First-principles data

[revPBE] tetragonal CaPd2As2 (space group I4/mmm, tetragonal), (100) slab, 4.4 Å film: WF = 3.85 eV